DFT results

We ran MACE-MPA-0 (machine-learned potential) on Ca<sub>2</sub>ScNbO<sub>6</sub> in P4/mmm and found that its formation energy is -3.08 eV per atom.

When Ga<sub>2</sub>Al<sub>3</sub>Sb<sub>5</sub> in R3m is calculated with DFT-LDA, the formation energy is -0.13 eV per atom.

We ran DFT (PBE) on CrHfN<sub>2</sub> in P4/mmm and found that its ρ<sub>calc</sub> is 10.11 g/cm3, its unit-cell parameter a is 3.118 Å, its unit-cell parameter c is 4.370 Å and its mean bond length between the Hf site and its 6 nearest neighbours is 2.198 Å.

We ran r2SCAN meta-GGA on a free-standing 2D crystal of InSe and found that its theoretical VBM–CBM gap is 2.06 eV.

When Cr2AlNbSe6 in R3 (biaxially strained by +1.5% in the (0001) plane, cell otherwise fixed) is calculated with DFT (PBE), the theoretical VBM–CBM gap is 0.00 eV.

When Al4TeSeS2 in R3m is calculated with SevenNet-0+D3(BJ) (machine-learned potential) (remark: without LO-TO splitting), the highest phonon wavenumber at q = 0 (without LO–TO splitting) is 456 cm⁻¹.

We ran PET-MAD-S 1.6 (machine-learned potential) on In4Al2P5As in Pmm2 and found that its V/N is 24.3 Å³/atom.

When Ga<sub>2</sub>AlP<sub>2</sub>Sb in P3m1 is calculated with DFT (PBEsol), the elastic constant C<sub>44</sub> is 34.98 GPa, the Poisson's ratio (Hill) is 0.268, the hardness (Vickers, empirical estimate) is 5.808 GPa, the polycrystalline P-wave velocity is 5.391 km s⁻¹, the speed of sound (shear waves, polycrystal) is 3.035 km s⁻¹ and the elastic Debye temperature θ<sub>D</sub> is 352.4 K.

When a free-standing 2D crystal of Mn<sub>2</sub>S<sub>2</sub>Se is calculated with DFT (PBE), the E<sub>vac</sub> − E<sub>F</sub> is 5.52 eV.

When Y<sub>2</sub>Sc<sub>2</sub>GaN<sub>5</sub> in R3m (-1% biaxial strain in the (0001) plane) is calculated with SevenNet-l3i5 (machine-learned potential), the strain energy E<sub>s</sub> is 2.999 meV/atom and the ⟨σ<sub>∥</sub>⟩ (tension positive) is -3.878 GPa.

When Ga2CO in P3m1 (-0.5% uniaxial strain along [11-20]) is calculated with DFT (PBEsol), the DOS near E<sub>F</sub> (about ±0.2 eV) is 0.123 states/eV per atom, the strain energy E<sub>s</sub> is 0.157 meV/atom and the tension-positive uniaxial stress is -0.823 GPa.

When Ce<sub>2</sub>ZrO<sub>6</sub> in P-3m1 (+1.6% biaxial strain in the (0001) plane) is calculated with DFT (PBE), the strain energy E<sub>s</sub> is 4.416 meV/atom and the ⟨σ<sub>∥</sub>⟩ (tension positive) is 3.666 GPa.